Calculations on rhombohedral BeCu₄S₄Te (R3m) with DFT-PBEsol (remark: without LO-TO splitting) yield a highest optical phonon frequency at Γ of 532 1/cm. Calculations on Lu3NbN4 (Cmmm) with SevenNet-0 (machine-learned potential) (remark: without LO-TO splitting) yield a highest optical phonon frequency at Γ of 558 1/cm.